BFe (space group Cmcm) (+2.4% biaxial strain in the (001) plane) was studied in r²SCAN, where its magnetic moment per atom equals 1.00 μB per atom. When unstrained BFe (BFe type, Pnma) is measured, the saturation moment per atom is 0.56 μB (bulk magnetic measurements). Within r2SCAN+SOC, CoLa2NiO6 (space group R-3) (+3.6% shear strain between [11-20] and [1-100]) is found to have a magnetic moment per atom of 0.30 μB per atom. Within GGA-PBEsol, rhombohedral O3V2 (-1.2% biaxial strain in the (10-10) plane) is found to have a magnetic moment per atom of 0.43 μB per atom. Within OFR2, FeZr2 (space group Cmcm) is found to have a magnetic moment per atom of 0.11 μB per atom. FeIr7 (space group Fm-3m) was studied in BEEF-vdW (remark: not the ground state), where its magnetic moment per atom equals 0.52 μB per atom. CoMo6W (space group C2/m) was studied in rev-vdW-DF2 (remark: not the ground state), where its magnetic moment per atom equals 0.22 μB per atom. Ni2AuIn (space group P4/mmm) (on the lattice of Pd2AuIn) was studied in LDA, where its magnetic moment per atom equals 0.00 μB per atom. AlCr2Fe (space group Pmmm) (+1.2% biaxial strain in the (001) plane) was studied in r²SCAN, where its magnetic moment per atom equals 0.37 μB per atom. Within HSE12s, Co4MgY (space group F-43m) is found to have a magnetic moment per atom of 1.21 μB per atom. CrAu5 (space group C2/m) was studied in rev-vdW-DF2 (remark: not the ground state), where its magnetic moment per atom equals 0.68 μB per atom. Within PBEsol+U, LaEuPo2 (space group P4/mmm) is found to have a magnetic moment per atom of 1.76 μB per atom. NiPd4 (space group I4/mmm) (+2% uniaxial strain along [110]) was studied in HSE, where its magnetic moment per atom equals 0.50 μB per atom.